crystal	space group	system	method	result
Ag2Zn3Al2	C2/m	-	r2SCAN+D4+SOC	D(E) averaged from about 0.4 eV below to about 0.4 eV above EF 0.306 states/eV per atom
Y4SiAsS2	P2/m	In incorporated on the Si sublattice, substitution level 1/4	LDA	D(E) averaged from about 0.4 eV below to about 0.4 eV above EF 0.282 states/eV per atom
ZrV3Ni8Ga4	Pm-3m	-	MGGAC	D(E) averaged from about 0.4 eV below to about 0.4 eV above EF 0.730 states/eV per atom
fluorite-type PtAl2	Fm-3m	Bi substituting for Al, 1 in 16	PBEsol	D(E) averaged from about 0.4 eV below to about 0.4 eV above EF 0.386 states/eV per atom
WPtAl	I-4m2	neutral interstitial C atom, supercell of 24 atoms	r2SCAN	D(E) averaged from about 0.4 eV below to about 0.4 eV above EF 0.468 states/eV per atom
CuNi2AlTe4	I-4	-	r2SCAN	D(E) averaged from about 0.4 eV below to about 0.4 eV above EF 0.725 states/eV per atom; ΔE_mix vs. I-42m Cu3AlTe4 and I-42m Ni3AlTe4 3.961 meV atom⁻¹
Co2Al2Ge	P-3m1	neutral Ge vacancy defect, supercell of 30 atoms	LDA	D(E) averaged from about 0.4 eV below to about 0.4 eV above EF 0.711 states/eV per atom; electron spin polarization in an energy window around EF -14.24 %; net magnetic moment of the simulation cell (spin only) 2.917 Bohr magnetons; largest atomic spin magnetic moment 0.448 Bohr magnetons
PtAu15	P-6m2	Zn incorporated on the Au sublattice (site 2 of 5), 2.22% Zn substitution	r2SCAN	D(E) averaged from about 0.4 eV below to about 0.4 eV above EF 0.292 states/eV per atom